Simulation summary

formula; space group; functional; result
CuLaCsCl₆; C2, monoclinic; r2SCAN+rVV10; "nearest neighbours (Cu–Cl) 2.27 Å; nearest neighbours (La–Cl) 2.71 Å; nearest neighbours (Cs–Cl) 3.40 Å"
Al₃Cu₁₃; Amm2, orthorhombic; DFT (r2SCAN); "nearest neighbours (Cu–Al) 2.52 Å; nearest neighbours (Cu–Cu) 2.52 Å"
CrMg₂SrH₈; P-3m1, trigonal; DFT (r2SCAN); "nearest neighbours (Cr–H) 1.67 Å; nearest neighbours (Mg–H) 1.90 Å; nearest neighbours (Sr–H) 2.68 Å"
Fe₂₁W₂B₆; Fm-3m, cubic; DFT (r2SCAN); "nearest neighbours (Fe–B) 2.10 Å; nearest neighbours (Fe–Fe) 2.35 Å; nearest neighbours (W–Fe) 2.44 Å"
Na3PtSc3O8; R-3m; DFT (r2SCAN); "nearest neighbours (Pt–O) 2.06 Å; nearest neighbours (Sc–O) 2.11 Å; nearest neighbours (Na–O) 2.41 Å"
Sc4CoAg3; P4/mmm; DFT (r2SCAN); "nearest neighbours (Sc–Co) 2.78 Å; nearest neighbours (Sc–Ag) 2.94 Å"
AlGaAu₆Ba₂; C2/m, monoclinic; DFT (r2SCAN); "nearest neighbours (Au–Al) 2.52 Å; nearest neighbours (Au–Ga) 2.55 Å; nearest neighbours (Ba–Au) 3.52 Å"
CaCuO₅As; P2₁2₁2₁, orthorhombic; DFT (r2SCAN); "nearest neighbours (As–O) 1.67 Å; nearest neighbours (Cu–O) 1.81 Å; nearest neighbours (Ca–O) 2.38 Å"
ScNiAuZn; F-43m; DFT (r2SCAN); "nearest neighbours (Ni–Zn) 2.72 Å; nearest neighbours (Sc–Au) 2.72 Å; nearest neighbours (Sc–Ni) 2.72 Å"
MnAg2Au; I4/mmm; DFT (r2SCAN); "nearest neighbours (Ag–Ag) 2.83 Å; nearest neighbours (Mn–Au) 2.83 Å"
Ni₂NbMg; P4/mmm, tetragonal; DFT (r2SCAN); "nearest neighbours (Mg–Ni) 2.64 Å; nearest neighbours (Nb–Ni) 2.67 Å"
U2Pd2Sn; P4/mbm; DFT (r2SCAN); "nearest neighbours (Pd–Pd) 2.76 Å; nearest neighbours (U–Pd) 2.87 Å; nearest neighbours (Pd–Sn) 3.07 Å"
PdHg₂Rb₂Br₂Cl₆; C2/m, monoclinic; r2SCAN+rVV10; "nearest neighbours (Pd–Cl) 2.31 Å; nearest neighbours (Hg–Cl) 2.36 Å; nearest neighbours (Hg–Br) 2.46 Å; nearest neighbours (Rb–Cl) 3.33 Å"
Zn₃PtRh₂Y₃; P-62m, hexagonal; DFT (r2SCAN); "nearest neighbours (Pt–Zn) 2.64 Å; nearest neighbours (Rh–Zn) 2.72 Å; nearest neighbours (Y–Rh) 2.90 Å"
Zn₂ULaSb₂O₂; P4mm, tetragonal; DFT (r2SCAN); "nearest neighbours (U–O) 2.37 Å; nearest neighbours (La–O) 2.42 Å; nearest neighbours (Zn–Sb) 2.71 Å"
C14H14BrNO2; Cc; r2SCAN+rVV10; "nearest neighbours (C–H) 1.08 Å; nearest neighbours (C–O) 1.21 Å; nearest neighbours (C–C) 1.39 Å; nearest neighbours (C–N) 1.39 Å; nearest neighbours (C–Br) 1.97 Å"
Ga₄Au₃CuCa₂; P-4m2, tetragonal; DFT (r2SCAN); "nearest neighbours (Au–Ga) 2.52 Å; nearest neighbours (Cu–Ga) 2.52 Å; nearest neighbours (Ca–Au) 3.26 Å"
YGa2Ge2; P-3m1; DFT (r2SCAN); "nearest neighbours (Ga–Ge) 2.54 Å; nearest neighbours (Y–Ge) 3.03 Å"
antimony arsenide (SbAs); P2₁3, cubic; r2SCAN+rVV10; nearest neighbours (Sb–As) 2.68 Å
Pu₃Na₅O₁₂; P-62m, hexagonal; r2SCAN+U; "nearest neighbours (Pu–O) 1.86 Å; nearest neighbours (Na–O) 2.32 Å"
Al₃ZnHf₂; P6₃/mmc, hexagonal; DFT (r2SCAN); "nearest neighbours (Al–Al) 2.56 Å; nearest neighbours (Zn–Al) 2.62 Å; nearest neighbours (Hf–Al) 3.04 Å"
Fe3Ni2Ir; Cmmm; DFT (r2SCAN); "nearest neighbours (Fe–Ni) 2.49 Å; nearest neighbours (Ni–Ir) 2.53 Å"
PuBeBaN₃; P2₁/m, monoclinic; DFT (r2SCAN); "nearest neighbours (Be–N) 1.68 Å; nearest neighbours (Pu–N) 2.19 Å; nearest neighbours (Ba–N) 2.87 Å"
dichromium tritelluride (Cr₂Te₃); R-3, rhombohedral; r2SCAN+rVV10; nearest neighbours (Cr–Te) 2.72 Å